Within r2SCAN meta-GGA, the (110) face of Pt<sub>2</sub>ZrSr (P4/mmm, tetragonal) (slab thickness = 4.8 Å) is found to have a surface energy σ of 0.92 J m-2.
ZnGaNO (Pca21) was studied in r2SCAN50, where its computed widest band gap in the vicinity of the Fermi level equals 5.801 eV and its computed highest occupied to lowest unoccupied eigenvalue gap equals 5.801 eV.
Within v2-sregTM, Cu<sub>3</sub>La<sub>2</sub>Ge (Fmmm, orthorhombic) is found to have an electronic DOS in a window of about ±0.4 eV centered on the Fermi energy of 0.682 states/eV per atom.
Within HSE06 hybrid DFT, V substituting for Hf in LaHf2Pd9 (P4/mmm) (1 in 4) is found to have a substitution energy of 2.19 eV.
Within r2SCAN+SOC, Cu incorporated on the Au sublattice (CuAu) in Ag<sub>6</sub>AuPd (P-6m2, hexagonal) (1-in-6 replacement) is found to have an electronic DOS in a window of about ±0.4 eV centered on the Fermi energy of 0.255 states/eV per atom.
The (100) face of NiCs<sub>2</sub>Cl<sub>5</sub> (I4mm, tetragonal) (slab thickness = 10.8 Å) was studied in HISS, where its net magnetization equals 0.12 μB per atom.
Within HSEsol, Br incorporated on the Cl sublattice (BrCl) in TbNaCs<sub>2</sub>Cl<sub>6</sub> (Fm-3m, cubic) (1-in-18 replacement) is found to have a computed highest occupied to lowest unoccupied eigenvalue gap of 5.922 eV, a total spin magnetic moment of the cell of 18 μ_B and a largest single-site spin moment (m<sub>max</sub>) of 5.964 μ_B.
The (110) face of In<sub>4</sub>CuAg<sub>2</sub> (C2/m, monoclinic) (slab thickness = 4.1 Å) was studied in BEEF-vdW (remark: doubtful: it includes the strain energy of another functional's geometry), where its surface energy σ equals 0.59 J m-2.
Within PET-MAD-S 1.6 (machine-learned potential), Ge incorporated on the Mo sublattice (GeMo) in MoN (molybdenum mononitride) (P3m1, trigonal) (1-in-18 replacement) is found to have a substitution energy of 1.84 eV.
Within MS-B86bl, the (10-10) face of InAu<sub>2</sub>La<sub>3</sub>Mg<sub>3</sub> (P-62m, hexagonal) (slab thickness = 19.6 Å) is found to have a work function φ of 2.64 eV.
The (10-10) face of ZnAu<sub>4</sub>LaMg<sub>2</sub> (R-3m, rhombohedral) (slab thickness = 6.5 Å) was studied in r2SCAN+D3(BJ), where its work function φ equals 3.48 eV.
Within DFT (PBEsol), GaInRb<sub>2</sub>As<sub>2</sub>O (Cm, monoclinic) is found to have a bulk modulus of 30 GPa.